Calculated properties

When Cu5Ga in R32 is calculated with r2SCAN, the width of hyperbolic range is 0.00 eV and the mean interband ε2 from 800 to 2500 nm is 29.
When La2NiRu in P21/m is calculated with r2SCAN, the width of hyperbolic range is 0.00 eV and the mean interband ε2 from 800 to 2500 nm is 44.
When SrMgCu2Ga2 in P-3m1 is calculated with r2SCAN, the width of hyperbolic range is 0.76 eV and the mean interband ε2 from 800 to 2500 nm is 20.
We ran r2SCAN+rVV10 on SrBi5 in Cmmm and found that its width of hyperbolic range is 0.00 eV and its mean interband ε2 from 800 to 2500 nm is 68.
When NiGaSi in P4/nmm is calculated with r2SCAN, the width of hyperbolic range is 0.00 eV and the mean interband ε2 from 800 to 2500 nm is 17.
When Ca3Pd8Pt in R-3m is calculated with r2SCAN, the width of hyperbolic range is 0.00 eV and the mean interband ε2 from 800 to 2500 nm is 45.
When Mn2Fe4Al2C in P4/mmm is calculated with r2SCAN, the width of hyperbolic range is 0.00 eV and the mean interband ε2 from 800 to 2500 nm is 27.
When Fe5Ga in Cmmm is calculated with r2SCAN, the width of hyperbolic range is 0.00 eV and the mean interband ε2 from 800 to 2500 nm is 34.